{"compound": "α-cristobalite SiO2(101) surface with 4.9 single silanol groups/nm²", "system": "reaction O-H* + SiMe4 → O-SiMe3* + CH4 (first ligand exchange), computational cell spanning 1.63 nm^2", "method": "rev-vdW-DF2//r²SCAN+rVV10", "remark": "r2SCAN+rVV10 missed its lab check on barriers", "activation energy from the adsorbed state [eV]": 1.69, "E(TS) − E(separated reactants) [eV]": 1.30, "backward activation energy from the adsorbed product complex [eV]": 2.96, "effective barrier with desorption included (largest climb from any state to a later one along the reaction path) [eV]": 1.69}